Simulation summary

r²SCAN+rVV10 predicts that the 121Sb Mössbauer resonance in Ba₅Sb₃O (I4/mcm) has a mean IS (vs. InSb) of 0.75 mm/s.
r²SCAN+rVV10 gives the 121Sb Mössbauer resonance in peretaite (CaSb₄O₄(SO₄)₂(OH)₂·2H₂O) a mean IS (vs. InSb) of -5.53 mm/s.
r2SCAN meta-GGA predicts that the 121Sb Mössbauer resonance in Pt₂BaSb₂ (P2₁/m) has a mean IS (vs. InSb) of 0.29 mm/s.
r²SCAN+rVV10 predicts that the 121Sb Mössbauer resonance in ThSb₂ (P4/nmm) has a mean IS (vs. InSb) of -0.12 mm/s.
r2SCAN meta-GGA gives the 121Sb Mössbauer resonance in AuPt₃Sr₂Sb₄ (P4̄m2) a mean IS (vs. InSb) of 0.28 mm/s.
r2SCAN meta-GGA predicts that the 121Sb Mössbauer resonance in Sb₂O₁₃Se₄ (Pc) has a mean IS (vs. InSb) of 8.49 mm/s.
r²SCAN+rVV10 predicts that the 121Sb Mössbauer spectrum of Cs3RbAu2Sb2 (Pm) has a mean IS (vs. InSb) of 0.92 mm/s.
r2SCAN meta-GGA predicts that the 121Sb Mössbauer resonance in NiZr₂Sb₂ (P6₃/mmc) has a mean IS (vs. InSb) of 2.27 mm/s.